Formula, Symmetry, System, Method, Remark, Result
Cu2CdGeS3Te, "Cm, #8", -, r2SCAN meta-GGA, -, electron band mass 0.11 m_e
Ag2S3, "Fdd2, #43", "(100) facet, slab thickness = 12.0 Å", HSE06 hybrid DFT, -, theoretical energy gap 1.95 eV
Ca2Ga2O5, "Ima2, #46", -, MACE-MPA-0+D3(BJ) (machine-learned potential), -, formation energy from the elements -2.64 eV atom⁻¹
MoPt2SiGe2, "Pmc2_1, #26", "V_Ge[0] (next to 2 Ge, 1 Mo and 5 Pt), cell size N_atoms = 24", DFT (PBEsol), -, density of states within about 0.4 eV of the Fermi energy 0.336 states/eV per atom
Sr2CdO3, Imm2, "neutral Cd interstitial, 30-atom cell", HSE06 hybrid DFT, -, theoretical largest gap near EF 1.407 eV; theoretical energy gap between occupied and unoccupied states 1.407 eV
Sc2InN3, "Pmmn, #59", -, HSE06 hybrid DFT, -, atomic volume 11.7 Å³/atom
CoC4N2H4Cl2, -, "Si substituting for C in a sheet, 1 in 8", r2SCAN meta-GGA, "doubtful: the run may have ended in a false, metastable or unconverged electronic or spin state", ionization potential 5.25 eV
TaRh2, "Cmcm, #63", -, DFT (PBEsol), -, atomic volume 14.8 Å³/atom